Computed values

With r2SCAN+rVV10, we obtain for In2GeTe (I-42d) an electron effective mass of 0.03 m0.
With r²SCAN, we obtain for AcTc₂O₈Br (#12) an electron effective mass of 1.90 m0.
Calculations on K₂NaMoO₄ (#82) with r2SCAN+U yield an electron effective mass of 5.20 m0.
With r²SCAN, we obtain for AgVO₂F₂ (#11) an electron effective mass of 2.50 m0.
Calculations on BaGaF5 (C2/c) with r²SCAN yield an electron effective mass of 0.59 m0.
With r2SCAN+U, we obtain for Y₂CoCrO₆ (#14) an electron effective mass of 3.40 m0.
With r2SCAN+rVV10, we obtain for Ac₄N₂Te₂S (#12) an electron effective mass of 0.75 m0.
With r2SCAN+rVV10, we obtain for K₂PtBr₄ (potassium tetrabromoplatinate(II)) (#123) an electron effective mass of 0.70 m0.